## RbBrF2 (R-3m), (11-20) slab, 9.1 Å film
r²SCAN results
IP: 6.45 eV

## CdSiN2 (Pna2_1), (010) slab, 6.7 Å film
LDA results
IP: 5.99 eV

## LuNaSe2 (R-3m), (11-20) slab, 4.0 Å film
TASK results
IP: 5.89 eV

## Al2InP2As (Cm), (010) slab, 4.0 Å film
HSEsol results
IP: 6.25 eV

## CsBr2 (I4/mmm), (110) slab, 3.4 Å film
HISS+SOC results
IP: 6.43 eV

## AuAgCl4 (C2/c), nanosheet, 2 layers
rVV10 results
IP: 6.88 eV

## Cu2TlKCl4 (I222), (010) slab, 14.7 Å film
PBEsol results
IP: 5.79 eV

## IrAsTe (Pca2_1), (010) slab, 6.2 Å film
PBEsol results
IP: 5.09 eV

## PtHfS3Se, nanosheet
LDA results
remark: doubtful
IP: 6.30 eV

## InGeBr3 (R-3), (10-11) slab, 12.2 Å film
PBEsol results
IP: 5.24 eV

## MgSnN2 (I-42d), (110) surface, 5.1 Å film
PBEsol results
IP: 4.90 eV

## ScYCS (P6_3mc), (11-20) slab, 5.3 Å film
PBEsol results
IP: 3.50 eV